{"compound": "defect complex of an oxygen vacancy and an added hydrogen atom near the a-HfO2/a-In3GaZn2O8 heterointerface", "system": "depth in a-In3GaZn2O8 = 1.2 Å, relative to interface 1", "method": "HISS", "remark": "one site in one model; the defect moves or rebonds away from this site; a lower structure may be missing; the passivant doesn't stay bonded at the defect; a nearby site is lower; a lower state of another sort isn't counted; includes a wider rearrangement of the stack; its depth differs with its charge; not checked against measurements", "binding energy with respect to atomic H (positive = exothermic binding) at EF = EV of amorphous In3GaZn2O8 [eV]": 3.53}
{"compound": "moly disilicide", "space_group": "I4/mmm, tetragonal", "system": "free-standing 0.68 nm thick (110) film, 3 atomic planes, ordered array of 5.6 F adatoms per nm² on the upper surface, at 300 K, current flow in the [1-1-1] direction", "method": "RPBE on rescaled r²SCAN geometries", "remark": "not checked against measurements", "G_ball/W [G₀/nm]": 4.60, "ballistic conductance normalised to cross-sectional area [×10¹⁵ S/m²]": 0.520, "per-area ballistic conductance ratio (G/A)/(G/A)_bulk": 3.58, "conductivity normalised by its bulk value at the same constant τ": 2.10, "ballistic conductance relative to the clean film along the same crystal direction": 0.859}
{"compound": "an isolated pair of neutral O and Bi atoms", "system": "lowest electronic state found, spin-unrestricted", "method": "scalar-relativistic r²SCAN", "number of excess majority-spin electrons at a distance of 1.1 Å": 1, "number of excess majority-spin electrons at a distance of 1.2 Å": 1, "number of excess majority-spin electrons at a distance of 1.3 Å": 1, "number of excess majority-spin electrons at a distance of 1.4 Å": 1, "number of excess majority-spin electrons at a distance of 1.5 Å": 1, "number of excess majority-spin electrons at a distance of 1.6 Å": 1}
{"compound": "non-crystalline Si3N4 with 4.3 surface NH2 and 4.3 surface NH per square nanometer", "system": "reaction BuCCH → C6H10* (in which the surface's Si-N bond parts; BuCCH = 1-hexyne), 1.16 nm² periodic slab model", "method": "rev-vdW-DF2//r²SCAN+rVV10", "remark": "not checked against measurements; its edge-sharing tetrahedra may be unusually reactive; one patch of a glass that a learned potential made; the slab has a lower form", "ΔE, separated reactants → adsorbed products [eV]": -1.66}
{"compound": "reaction SiBr2N(CH3)2* → SiBrN(CH3)2* + Br* on Si-terminated ZrSi2(021) (axes c < a < b)", "method": "RPBE//rev-vdW-DF2", "remark": "not checked against measurements", "reaction energy with each species adsorbed separately [eV]": -0.79}
{"compound": "gaseous Sn(OH)2", "system": "name: dihydroxotin", "method": "ωB97M-V without VV10//ωB97X-D3(BJ)", "remark": "not checked against measurements", "α_iso (static, electronic) [Å³]": 7.40}
{"compound": "tungsten mononitride", "space_group": "Pm-3m, cubic", "system": "silicon hopping between interstitial positions", "method": "PBEsol on r²SCAN geometries", "remark": "not checked against measurements; a structure wasn't relaxed in its final electronic state", "barrier to long-range 3D migration [eV]": 6.93, "E_sol of Si at the highest saddle point (μ_Si = E_bulk) [eV]": 6.23}
{"compound": "gas-phase reaction VCl2 → VCl + Cl", "method": "ωB97M-V//PBE0-D3(BJ)", "BDE at 298 K [kJ/mol]": 459.0, "reaction free energy at 298 K and 1 bar [kJ/mol]": 421, "reaction free energy at 500 K and 1 bar [kJ/mol]": 393, "reaction free energy at 700 K and 1 bar [kJ/mol]": 365}
{"compound": "V_O defect in amorphous In-Ga-Zn oxide, In/Ga/Zn = 1/1/2", "system": "sample #1 (162 atoms), Fermi level at the CBM, relative to ½O2", "method": "DD-PBE0", "remark": "a learned potential made the glass; not checked against measurements; corrected for the glass's own relaxation", "E_form,min + E_mig (long-range), charge +2 [eV]": 4.61}
{"compound": "Ag at the Σ11 (332)[1-10] symmetric tilt grain boundary in fcc Cu", "system": "substituting for Cu, 3.34 solute atoms per nm²", "method": "r²SCAN", "minimum Ag-Ag internuclear distance [angstrom]": 2.53, "minimum Ag-Cu internuclear distance [angstrom]": 2.65, "Bader charge of the Ag solute [e]": -0.06, "normal expansion relative to the clean grain boundary [angstrom]": 0.12}
{"compound": "non-crystalline In–Ga–Zn oxide with [In]:[Ga]:[Zn] = 1:1:4", "system": "O atom (bonded to 1 In, 1 Ga and 1 Zn at 1.81 to 2.11 Å), quenched sample no. 1, free of defects", "method": "LAK on r²SCAN geometries", "remark": "such values missed their lab check; a learned potential made the glass", "NQCC C_Q for ¹⁷O [MHz]": 3.47}
{"compound": "SiCl2I2 adsorbed on Si-terminated Mo3Si(110)", "method": "rev-vdW-DF2", "shortest bond between an Si atom of the adsorbate and an Si atom of the surface [angstrom]": 2.41, "closest Cl(ads)–Mo(surf) contact [angstrom]": 2.55, "closest I(ads)–Mo(surf) contact [angstrom]": 2.85, "d_max(Cl-Si) within the adsorbate [angstrom]": 2.31, "d_max(Si-I) within the adsorbate [angstrom]": 2.88}
{"compound": "α-quartz silicon(IV) oxide", "system": "copper replacing silicon, charge +1, spin 2, about C2 symmetry, nucleus: Si with 4 O at 1.59 to 1.69 Å, 3.36 Å from the atom with the most spin, mean of 2 alike", "method": "HSE", "remark": "a lower, rearranged state exists; the isotropic part lacks core polarization", "²⁹Si principal hyperfine coupling constant (smallest in magnitude) [MHz]": 7.74, "²⁹Si principal hyperfine coupling constant (intermediate in magnitude) [MHz]": 8.68, "²⁹Si A-tensor eigenvalue of greatest magnitude [MHz]": 8.98}
{"compound": "La-doped wurtzite Al0.67Sc0.33N with La on 2.08% of cation sites", "system": "fully relaxed, single Al31Sc16LaN48 SQS, single domain", "method": "r²SCAN", "remark": "not checked against measurements", "piezoelectric coefficient e33 [C/m²]": 2.47, "piezoelectric coefficient e31 [C/m²]": -0.66, "piezoelectric coefficient e15 [C/m²]": -0.30, "e31,f [C/m²]": -2.17}
{"compound": "gaseous AlMe2(GeH3)", "system": "name: (germyl)dimethylaluminium", "method": "binary-encounter-Bethe (BEB) theory on Hartree-Fock orbitals with an ωB97M-V threshold", "remark": "not checked against measurements", "maximum total electron-impact ionization cross section [Å²]": 14.0, "electron energy at the ionization cross section maximum [eV]": 62}
{"compound": "grain-boundary diffusion of Cu along the (10-13)[1-210] symmetric tilt boundary of hcp Ru", "method": "GGA-PBEsol", "remark": "the same calculation in r2SCAN missed its lab check", "energy of Cu in the substitutional position above its ground-state configuration there [eV]": 0.00, "energy difference between the substitutional Cu–vacancy pair on Ru sites and the most stable state of Cu there [eV]": 2.12}
{"compound": "non-crystalline In–Ga–Zn oxide with [In]:[Ga]:[Zn] = 2:2:1", "system": "In atom (bonded to 5 O; to 6 O without the defect; 3.87 Å from the defect) at interstitial H (charge -1; as H on metal; nearest metals Zn at 1.9 Å, In at 1.9 Å, In at 2.1 Å, In at 3.2 Å and In at 3.3 Å)", "method": "LAK on r²SCAN geometries", "remark": "such values missed their lab check, which had only other elements; a learned potential made the glass; usually not the lowest form at this charge", "C_Q (e²qQ/h) of ¹¹⁵In [MHz]": -280}
{"compound": "Mn-doped Pbcn Hf0.5Zr0.5O2 (3.12 cat.% Mn) with compensating O vacancies on 1.56% of O sites", "system": "no applied stress, one SQS realization with cell contents Zr16Hf15MnO63", "method": "r²SCAN", "remark": "not checked against measurements", "energy referenced to the polar Pca21 structure [meV per formula unit]": 63.5}
{"compound": "amorphous Al2O3 with 7.2 OH per nm²", "system": "tetrakis(tert-butoxo)hafnium adsorbed, 2.22 nm² cell", "method": "transition-state theory on HSE06-D3(BJ)//r²SCAN+rVV10", "remark": "not checked against measurements; includes a surface proton's move; one patch of a glass that a learned potential made; the slab has a lower form", "molecular desorption activation energy from the local Arrhenius slope at 250 °C [eV]": 2.03, "log10 of the first-order rate constant for molecular desorption in s⁻¹ at 150 °C": 0.8, "log10 of the first-order rate constant for molecular desorption in s⁻¹ at 250 °C": 5.4, "log10 of the first-order rate constant for molecular desorption in s⁻¹ at 350 °C": 8.5, "log10 of the first-order rate constant for molecular desorption in s⁻¹ at 450 °C": 10.8}
{"compound": "germanium (100)-(2×1) with a single chlorine on each dimer atom", "system": "etch step H(g) → H (on its neighbour Ge), with the surface's Ge-Ge parted (the first reaction of H• near the Ge-Ge back bond of (*Ge)2GeCl2; once the site has reacted with 1 Cl2), in-plane supercell area: 1.28 nm2", "method": "HSE06-D3(BJ)//r²SCAN+rVV10 with a ωB97M-V cluster correction", "remark": "r2SCAN+rVV10 missed its lab check on barriers; a lower path may exist; another bond may react more easily; includes the strain of a crowded layer; semilocal DFT tends to lower or remove radicals' barriers; the saddle may be that of another motion", "forward activation barrier starting from the adsorbed reactant [eV]": 0.08, "transition-state energy relative to the separated reactants [eV]": 0.08, "reverse activation barrier, Ea,rev [eV]": 1.14, "highest overall barrier between any state and a later state on the energy profile [eV]": 0.08}
{"compound": "the gas-phase reaction Rh(acac)(cod) → Rh(cod) + acac", "system": "acac: acetylacetonate, cod: 1,5-cyclooctadiene", "method": "ωB97M-V//PBE0-D3(BJ)", "remark": "not checked against measurements", "heat of reaction, ΔH, at 298 K [kJ/mol]": 417.1}
{"compound": "surface reaction N2(ads) → 2 N(ads) on Si-terminated WSi2(112) (tetragonal phase)", "method": "harmonic transition-state theory on rev-vdW-DF2", "remark": "this method missed its lab check on barriers; the surface itself rearranges", "log10 of the forward rate coefficient in s⁻¹ at 200 °C": -1.2, "log10 of the forward rate coefficient in s⁻¹ at 300 °C": 0.6, "log10 of the forward rate coefficient in s⁻¹ at 400 °C": 1.8, "log10 of the backward rate constant in site⁻¹ s⁻¹ at 300 °C and unit coverages": -11.5, "reactive sticking coefficient at 300 °C (log10)": -11.6}
{"compound": "non-crystalline In–Ga–Zn oxide with [In]:[Ga]:[Zn] = 3:2:1", "system": "O atom (bonded to 2 In and 1 Ga; 3.26 Å from the defect) at an O vacancy (charge 0; the missing O was bonded to 2 In and 1 Ga; nearest metals In at 1.8 Å, In at 2.3 Å, Ga at 2.6 Å, Ga at 3.0 Å and Ga at 3.3 Å)", "method": "r²SCAN", "remark": "such values missed their lab check; a learned potential made the glass; it may ionize in a larger cell", "NQCC C_Q for ¹⁷O [MHz]": 4.68, "EFG asymmetry parameter η": 0.69}
{"compound": "amorphous InGaZnO4", "system": "O atom (bonded to 3 In; 3.17 Å from the defect) at an O vacancy holding two H (charge +2; as one H on metal and a hydroxyl; the missing O was bonded to 2 In and 1 Ga; nearest metals Ga at 1.8 Å, In at 2.1 Å, In at 3.0 Å, Ga at 3.7 Å and Ga at 3.7 Å)", "method": "r²SCAN", "remark": "such values missed their lab check; a learned potential made the glass; the sign means little, as η is near 1", "NQCC C_Q for ¹⁷O [MHz]": 4.18, "EFG asymmetry parameter η": 0.95}
{"compound": "aqueous conversion of [Sn(NH3)(H2O)5]²⁺ (distorted pentagonal pyramidal, singlet) to [Sn(NH3)(H2O)3]²⁺ (seesaw, singlet)", "system": "balanced with H2O(l)", "method": "r²SCAN-D4/SMD//B3LYP-D4 with no outer waters", "remark": "not checked against measurements", "ΔG° at 25 °C [kJ/mol]": -3.1}
{"compound": "diamond cubic Si", "space_group": "Fd-3m", "system": "Sc on Si's site, net spin 0 μB at charge +1 and 1 μB at charge 0, in a metastable form at charge +1", "method": "DD-r²SCAN", "remark": "one charge would lose its carrier to a band; such values missed their lab check", "vertical transition energy for radiative electron capture, initial charge state +1 [eV]": 0.98, "vertical optical transition energy for hole ionization at q = +1 [eV]": 0.17}
{"compound": "gas-phase reaction SbH3 → SbH2 + H", "method": "r²SCAN-D4//PBE0-D3(BJ)", "BDE at 298 K [kJ/mol]": 270.4}
{"compound": "one Ru atom on free-standing pristine monolayer 1H-TaS2", "system": "at the transition state for passing through", "method": "rev-vdW-DF2", "perpendicular distance from the mid-plane of the sheet [angstrom]": 0.49, "Bader charge on the Ru atom [e]": 0.08, "Hirshfeld magnetic moment of Ru [μB]": 0.00, "total magnetisation [μB]": 0, "r_min(Ru–S) [angstrom]": 2.27, "r_min(Ru–Ta) [angstrom]": 2.38}
{"compound": "SiH3(NMe2) adsorbed on bare rutile SnO2(110)", "system": "molecular adsorbate, areal density 0.78 nm⁻²", "method": "HSE06-D3//r²SCAN+rVV10", "remark": "not checked against measurements; depends on the slab's thickness; at best metastable, as a reacted form is lower in r2SCAN+rVV10", "adsorbate binding energy Eb (more negative = stronger binding) [eV]": -1.88}
{"compound": "hafnium zirconate", "space_group": "Pc, monoclinic", "system": "fluorine–aluminum defect pair (F_O–Al_Hf), polar orthorhombic phase, Hf and Zr in alternate (001) planes, charge 0, on the O site with 2 Hf at 2.04 to 2.13 Å and 1 Zr at 2.17 Å, atom: F with 1 Al at 1.99 Å, 1 Hf at 2.39 Å, 1 Zr at 2.44 Å and 1 O at 2.54 Å, part of the defect", "method": "r²SCAN", "ground-state Bader charge of F [e]": -0.86}
{"compound": "antipolar orthorhombic (Pbca) ZrO2 with Sc on 6.25% of the cation sites and compensating vacancies on 1.56% of the O sites", "system": "clamped to the polar phase's (001) plane at +1% biaxial strain, in its own lowest orientation, one quasi-random Zr30Sc2O63 cell", "method": "HSE06 on r²SCAN+rVV10 geometries", "remark": "not checked against measurements", "calculated VBM–CBM gap (counting any defect levels) [eV]": 5.0}
{"compound": "gaseous W(NtBu)2", "system": "name: bis(tert-butylimido)tungsten", "method": "ωB97M-V//ωB97X-D3(BJ)", "W(5d) character of the attached electron's orbital at the anion's equilibrium geometry [%]": 67, "N(2p) character of the attached electron's orbital at the anion's equilibrium geometry [%]": 14, "W(6s) character of the attached electron's orbital at the anion's equilibrium geometry [%]": 9, "fraction of the relaxed anion's excess-electron orbital outside the occupied free-atom shells [%]": 9, "RMS orbital radius of the additional electron in the relaxed negative ion [angstrom]": 1.6}